Crystal	Symmetry	Theory	Remark	Result
C14 TiCr₂	-	r²SCAN-L	-	density of states within about 0.4 eV of the Fermi level 0.771 states/eV per atom
La6CuPdAl6Si4	P-62m	PET-MAD-S 1.6 (machine-learned potential)	without LO-TO splitting	top optical phonon 280 cm-1